compound & system & functional & remark & ionization potential [eV] \\
\hline
molybdenum ditelluride & 2D slab & rSCAN & - & 5.11 \\
HfSSe & sheet & DFT-LDA & - & 5.93 \\
calcium bromide & 2D slab, constrained to the PbBr$_2$ lattice & GGA-PBE & - & 7.42 \\
Ga$_4$Te$_2$SeS & 2D slab & DFT-LDA & doubtful & 5.68 \\
gallium telluride & 2D slab & r2SCAN+D3(BJ) & - & 5.52 \\
In$_2$SeS & 2D slab & r2SCAN meta-GGA & doubtful & 6.33 \\
hafnium diselenide & 2D slab & r2SCAN meta-GGA & - & 5.77 \\
bismuth telluride & 2D slab & HSE06@PBE & - & 5.68 \\
YInTe$_2$Cl$_2$ & 2D slab, under an in-plane biaxial strain of +2.4% & GGA-PBE & doubtful & 5.86 \\
AsSbSTe$_2$ & 2D slab, under an in-plane biaxial strain of +3.2% & HSE06+D3(BJ) & doubtful & 6.18 \\
tellurium monoiodide & 2D slab, under an in-plane biaxial strain of +0.75% & WC & - & 5.40 \\
WMoS2Se2 & sheet, +0.75% biaxial strain in its plane & GGA-PBEsol & - & 5.53 \\
tungsten chromium oxide WCrO$_6$ & 2D slab, under an in-plane biaxial strain of +2% & GGA-PBE & doubtful & 9.04 \\
AgBiPCl & 2D slab, under an in-plane biaxial strain of +2% & r2SCAN meta-GGA & doubtful & 4.20 \\
magnesium copper chloride MgCuCl$_4$ & 2D slab & PBE+D3 & - & 6.89 \\
GeSb$_2$Se$_2$Te$_2$ & 2D slab & WC & doubtful & 5.81 \\
Al$_2$SeS & 2D slab & r2SCAN meta-GGA & - & 6.20 \\
SnSb$_2$Se$_2$Te$_2$ & 2D slab, uniaxial strain of +0.8% parallel to the shortest primitive vector & RPBE & doubtful & 4.52 \\
gallium(II) sulfide & 2D slab, constrained to the GaSe lattice & GGA-PBEsol & - & 6.04 \\
InGe$_2$SbS$_5$ & 2D slab & BLYP & doubtful & 5.22 \\
SnGeSe$_2$ & 2D slab & GGA-PBEsol & doubtful & 4.22 \\
bismuth sulfide & 2D slab, constrained to the Bi$_2$Se$_3$ lattice & r2SCAN+D3(BJ) & - & 6.09 \\
Pb2SeS & sheet & GGA-PBE & - & 4.19 \\
MgSn2O3 & sheet & GGA-PBE & - & 4.91 \\